(101)-oriented Nb4WSi3 surface (I4/mcm, No. 140), 11.2 Å film by SCAN+rVV10 (remark: doubtful: it includes the strain energy of another functional's geometry) -> surface energy γ 2.63 J/m^2
CaTlI3 (P21/m, No. 11), 2D form, 3 layers by rVV10 -> cleaving energy 0.29 J/m^2
Hf4Cu4Sn2Si2AsP3 (Fmm2) by DFT (r2SCAN) -> formation energy per atom -0.52 eV atom⁻¹
Ag2HgSI2 (Cmc21, No. 36) by mBJ -> hole effective mass (harmonic mean over directions) 4.410 m_e
Pt2CuZn (P4/mmm, No. 123), neutral antisite zinc on the platinum sublattice (Zn_Pt), 32-atom cell, from the pure elements by MACE-MPA-0 (machine-learned potential) -> defect formation energy 0.05 eV
TaNi2Te2 (Pnma), sheet, 1 layer by r²SCAN+D3(BJ) -> cleaving energy 0.49 J/m^2
(11-20)-oriented CsO3Cl surface (R3m, No. 160), 9.5 Å film by DFT (LDA) (remark: doubtful: it includes the strain energy of another functional's geometry) -> surface energy γ 0.23 J/m^2
C15 PuRh2, palladium substitutional on rhodium (Pd_Rh), 1 in 16 by DFT (LDA) -> energy of substitution 0.01 eV
(111)-oriented WAl surface (Fd-3m, No. 227), 10.8 Å film by HSE03 (remark: doubtful: it includes the strain energy of another functional's geometry) -> surface energy γ 2.28 J/m^2
YInSe3 (P21/m, No. 11) by hybrid DFT (HSE06) -> computed smallest direct gap 2.254 eV
TaRhNi4 (F-43m, No. 216) by DFT (r2SCAN) -> lattice parameter a 6.587 angstrom, crystal density 12.05 g cm⁻³, average nearest-neighbor distance ⟨dNN⟩ 2.455 angstrom, average distance between Ni and its 6 nearest neighbours 2.329 angstrom
(100)-oriented Ca2Rh2Sb surface (C2/c, No. 15), 14.4 Å film by hybrid DFT (HSE06) -> electronic DOS in a window of about ±0.2 eV centered on the Fermi energy 0.270 states/eV per atom
(101)-oriented Sc3CuAl2 surface (P4/mmm, No. 123), 12.3 Å film by DFT (r2SCAN) -> electronic DOS in a window of about ±0.2 eV centered on the Fermi energy 0.577 states/eV per atom
CaY3Al8 (R3m, No. 160), gallium substitutional on aluminum (Ga_Al) (site 3 of 4), 1 in 32 by mBEEF -> electronic DOS in a window of about ±0.4 eV centered on the Fermi energy 0.487 states/eV per atom
Cd4SSe2Te (I-42m, No. 121), bromine substitutional on selenium (Br_Se), 1 in 8 by DFT (r2SCAN) -> lattice parameter a 6.222 angstrom, lattice parameter c 12.39 angstrom, mean distance between the dopant and its 4 nearest neighbours 2.912 angstrom, relative change in mean atomic volume 2.031 %
(110)-oriented NbAlC surface (P4/nmm, No. 129), 4.4 Å film by hybrid DFT (HSE06) (remark: doubtful) -> electronic DOS in a window of about ±0.2 eV centered on the Fermi energy 0.384 states/eV per atom
RhSn2 (I4/mcm, No. 140), hafnium substitutional on rhodium (Hf_Rh), 1 in 8 by DFT (PBEsol) -> electronic DOS in a window of about ±0.4 eV centered on the Fermi energy 0.423 states/eV per atom
Mg5CuZn4 (P4/mmm), neutral Zn vacancy (8-fold site), 40-atom cell, from the pure elements by DFT (PBEsol) -> defect formation energy 0.41 eV
WMoAl2 (P4mm, No. 99), neutral molybdenum vacancy defect (v_Mo), 32-atom cell, from the pure elements by PET-OMat-S (machine-learned potential) -> defect formation energy 3.20 eV
(101)-oriented Co2CuAl3 surface (P4/mmm, No. 123), 8.1 Å film by DFT (PBEsol) -> work function 4.31 eV
CaFe2Si2 (I4/mmm), (101) surface, 10.8 Å film by DFT (r2SCAN) -> surface energy γ 1.55 J/m^2
Fe3Co4, (001)-oriented slab, about 10 Å thick ({100} on the underlying cubic axes), with Ni for the outermost Co by DFT (LDA) -> electronic DOS in a window of about ±0.2 eV centered on the Fermi energy 1.037 states/eV per atom, degree of spin polarisation around EF -72.22 %, largest local spin magnetic moment μ_spin 2.619 Bohr magnetons
MgLaAgSi2 (I-4m2) by DFT (PBEsol) -> formation energy per atom -0.52 eV atom⁻¹
Y8CN3 (R-3m), neutral C vacancy, 48-atom cell, from the pure elements by DFT (r2SCAN) -> defect formation energy 2.41 eV